## zinc-blende InAs (F-43m), Sn on In's site, charge +1
DFT (r2SCAN) results
Sn–As interatomic distance (4 closest As neighbours): 2.64 Å